DFT results

formula  symmetry  measured  theory  E_f [eV atom⁻¹]
monoclinic ordered In0.5Al0.5Se  Cm  -  PBE+D3(BJ)  -0.53
hexagonal titanium(III) phosphide (TiP)  P63/mmc  formation enthalpy = -283 kJ/mol (hexagonal, 298 K)  PET-OMat-S (machine-learned potential)  -1.20